First-principles data

MoVPtWSe$_{8}$ (P2) was studied in PBEsol+SOC (remark: doubtful: it includes the strain energy of another functional's geometry), where its mixing energy relative to MoVPt$_{2}$Se$_{8}$ and MoVW$_{2}$Se$_{8}$ in the P2 structure equals 21.49 meV/atom.